Ga2Al5P7 [Imm2] by PET-OMat-S (machine-learned potential) → Debye temperature from elastic wave velocities 498.6 K
monoclinic Al4BSb5 [Cm, No. 8] by PET-OMat-S+D3(BJ) (machine-learned potential) → Debye temperature from elastic wave velocities 292.6 K
tetragonal HfInMg2 [P4/mmm, No. 123] by PBEsol → Debye temperature from elastic wave velocities 314.2 K
Ag8BC3 [Pm-3m] by PET-OMAD-S (machine-learned potential) → Debye temperature from elastic wave velocities 277.8 K
rhombohedral AuPSr2 [R3m, No. 160] by PET-MAD-S 1.6 (machine-learned potential) → Debye temperature from elastic wave velocities 188.1 K
tetragonal AgAuCa2 [P4/mmm, No. 123] by BLYP → Debye temperature from elastic wave velocities 215.1 K
tetragonal Cu2SbTi [P4/mmm, No. 123] by PBEsol → Debye temperature from elastic wave velocities 378.6 K
ScVO4 [Cmcm] by HSE06 → Debye temperature from elastic wave velocities 549.7 K
OsPt5 [Cmmm] by PBEsol → Debye temperature from elastic wave velocities 309.1 K
orthorhombic AgSn2Te3 [Immm, No. 71] by PBEsol → Debye temperature from elastic wave velocities 188.4 K
tetragonal AlMgPt2 [I4/mmm, No. 139] by PBEsol → Debye temperature from elastic wave velocities 317.9 K
tetragonal Ca2HSb [P4/nmm, No. 129] by PBEsol → Debye temperature from elastic wave velocities 347.9 K